| compound | space group | system | theory | remark | work function Φ [eV] |
|---|---|---|---|---|---|
| Pd5Fe3(110) | P4/mmm | 7.6 Å slab | hybrid DFT (HSE06) | - | 4.50 |
| Bi4Sb2S2Te7 | - | Cd_Bi center (site 2 of 4) in a sheet, x_Cd = 12.5% | r2SCAN+D3(BJ)-ATM | doubtful | 5.57 |
| Al5Ni3PtRu(110) | P4mm | 8.4 Å slab | DFT (r2SCAN) | - | 4.84 |
| ordered ZrIn0.5Al0.5(100) | I4/mmm | 6.5 Å slab | hybrid DFT (HSE06) | - | 3.86 |
| D019 InNi3(0001) | - | 10.4 Å slab | DFT (PBEsol) | - | 4.84 |
| Pd3Co3Fe(010) | Imm2 | 3.5 Å slab | DFT (PBEsol) | - | 4.83 |
| ordered Zr0.75Ti0.25N(100) | I4/mmm | 11.2 Å slab | DFT (r2SCAN) | - | 2.23 |
| In2Hf5 | - | (100) surface slab, parent-cubic {211} orientation, with a thickness of about 13 Å | DFT (PBEsol) | - | 3.77 |
| Ni2ZrLaGe2(11-20) | P-3m1 | 4.2 Å slab | vdW-DF-C09 | - | 3.43 |
| TaNb2VO8(010) | Imm2 | 10.2 Å slab | DFT (PBEsol) | not the ground state | 4.08 |
| YCu4 | I4/mmm | (001) surface, 6.7 Å film | hybrid DFT (HSE06) | - | 3.38 |
| FePt4Pd | - | (101) film, about 11 Å thick | HSE12s | doubtful | 4.98 |